MgSiO3 in the amorphous state, reaction Si-O + H2 → Si-H + H-O of one molecule with one Si-O bond, single site picked for low TS energy, d(Si–O) = 1.65 Å, attacked Si coordination 4 O, leaving O coordination 1 Si + 2 Mg, angles to the bond at that O = 93°, 113° | PBE0-D3(BJ) on r²SCAN+rVV10 geometries (remark: barely checked against measurements; a learned potential made the glass; other bonds change too; probably about 0.2 eV too low, to judge by coupled cluster on molecules; the search is unsure in glasses with a metal; the highest of 2 saddles) | transition-state energy (relative to the free gas and the empty glass) 1.51 eV | activation barrier (from the molecule's lowest state beside the bond) 1.44 eV
a-SiOCN (11 at.% H, Si40O40N18C10H14 supercell), reaction Si-O + HBr → Si-Br + H-O of one molecule with one Si-O bond, for one 1.63 Å Si–O bond chosen for its low-energy transition state, attacked Si coordinated by 4 O, leaving O by 2 Si, Si–O–Si angle 156° | r²SCAN+rVV10 (remark: barely checked against measurements; the glass is a bond-switching model; probably about 0.2 eV too low, to judge by coupled cluster on molecules) | transition-state energy (relative to the free gas and the empty glass) 0.46 eV | activation barrier (from the molecule's lowest state beside the bond) 1.05 eV
BPSG dielectric containing three boron and two phosphorus atoms per 14 silicon atoms (represented by Si28B6P4O75), reaction Si-O + CH3OH → Si-OCH3 + H-O of one molecule with one Si-O bond, local geometry of one site picked for a low-energy final state: 1.64 Å bond from the attacked Si (4 O ligands) to the leaving O (bound to 1 P and 1 Si, 137° apart) | r²SCAN+rVV10 (remark: barely checked against measurements; the glass is a bond-switching model; probably about 0.2 eV too low, to judge by coupled cluster on molecules) | transition-state energy (relative to the free gas and the empty glass) 0.65 eV | activation barrier (from the molecule's lowest state beside the bond) 1.29 eV
amorphous Hf2Si2O5N2, reaction Hf-N + HCl → Hf-Cl + H-N of one molecule with one Hf-N bond, lowest found in a search over such bonds | rev-vdW-DF2 on r²SCAN+rVV10 geometries (remark: barely checked against measurements; a learned potential made the glass; probably about 0.2 eV too low, to judge by coupled cluster on molecules; the search is unsure in glasses with a metal; the molecule may have easier ways to react; the attacked bond doesn't fully break) | transition-state energy (relative to the free gas and the empty glass) 0.83 eV